| Compound | Space group | Case | Theory | Remark | Result |
|---|---|---|---|---|---|
| C4H9PO4S | No. 7 | +2% uniaxial strain along [001] | MACE-MPA-0+D3(BJ) (machine-learned potential) | - | energy relative to the unstrained structure 0.190 meV/atom; σ (uniaxial, tension positive) 0.286 GPa |
| SnGe5Se12 | No. 5 | +2% uniaxial strain along [100] | GGA-PBEsol | - | energy relative to the unstrained structure 0.850 meV/atom; σ (uniaxial, tension positive) 0.532 GPa |
| zinc-blende HgSe | - | +1.5% shear strain between [001] and [110] | mBEEF | - | energy relative to the unstrained structure 0.478 meV/atom; shear component of the stress tensor 0.356 GPa |
| Ba-Mg-Ag-Ga compound BaMgAgGa | No. 160 | +3.6% uniaxial strain along [0001] | GGA-PBEsol | doubtful | energy relative to the unstrained structure 4.889 meV/atom |
| V-Ir compound V5Ir | No. 65 | +1.5% biaxial strain in the (100) plane | r2SCAN meta-GGA | doubtful | energy relative to the unstrained structure 5.236 meV/atom |
| AlBiS | Cmc21 | -3% biaxial strain in the (001) plane | SCAN | doubtful | energy relative to the unstrained structure 15.91 meV/atom |
| AlB4N5 | No. 119 | -1.5% biaxial strain in the (100) plane | GGA-PBEsol | - | energy relative to the unstrained structure 8.558 meV/atom; half-trace of the in-plane stress tensor (compression negative) -13.83 GPa |
| Ta4RhFe3 | P4/mmm | +0.75% shear strain between [100] and [001] | HSE06 hybrid DFT | doubtful | energy relative to the unstrained structure -2.470 meV/atom; shear component of the stress tensor -1.407 GPa |
| RbInI4O12 | No. 5 | +0.5% biaxial strain in the (001) plane | r2SCAN meta-GGA | - | energy relative to the unstrained structure 0.010 meV/atom; half-trace of the in-plane stress tensor (compression negative) 0.249 GPa |
| indium gallium tungsten oxide InGaWO6 | No. 163 | -1.5% uniaxial strain along [0001], other dimensions held | PET-MAD-S 1.6 (machine-learned potential) | - | energy relative to the unstrained structure 1.664 meV/atom; σ (uniaxial, tension positive) -3.193 GPa |
| LiNbO3-type ZnTiO3 | - | +2.4% uniaxial strain along [0001] | PET-OMAD-S (machine-learned potential) | - | energy relative to the unstrained structure 3.420 meV/atom; σ (uniaxial, tension positive) 4.449 GPa |
| CdZnTe2 | R3m | -2% biaxial strain in the (0001) plane | GGA-PBEsol | - | energy relative to the unstrained structure 6.881 meV/atom; half-trace of the in-plane stress tensor (compression negative) -1.755 GPa |